Computed values

According to optB88-vdW, β-disodium disulfide [P6$_3$/mmc] (under an applied pressure of 2 GPa) has a conduction-band effective mass of 0.48 m₀.
At the LDA level, CaAl2ZrO6 [R32] shows a conduction-band effective mass of 1.66 m₀.
According to rev-vdW-DF2, IF$_3$ (iodine(III) fluoride) [Cmc2$_1$] has a conduction-band effective mass of 2.89 m₀.
At the PBEsol level, Mg$_2$CdZnO$_4$ [Pm] shows a conduction-band effective mass of 0.24 m₀.